{"formula": "(001) surface of SnF4", "case": "reaction Sn(CH3COO)2* + F* + CH3COOH(g) → Sn(CH3COO)3* + HF(g) at a top Sn atom (originally bonded to 6 F), 1.65 nm² slab cell", "xc": "r2SCAN+rVV10", "remark": "not checked against measurements", "reaction energy of the ligand's uptake [eV]": -0.01}